[r2SCAN] Zn2TeSe (P-4m2) (remark: doubtful: it includes the strain energy of another functional's geometry): ΔE_mix vs. F-43m ZnSe and F-43m ZnTe = 24.41 meV atom⁻¹